Computed values

[r2SCAN] hexagonal YZr3 (P-6m2, No. 187): nearest neighbours (Zr–Zr) = 3.15 Å, nearest neighbours (Y–Y) = 3.33 Å
[r2SCAN] tetragonal Mg2AuZn (P4/mmm, No. 123): quadrupole coupling size (Au) = 43.7 MHz, highest NQR line (Au) = 21.9 MHz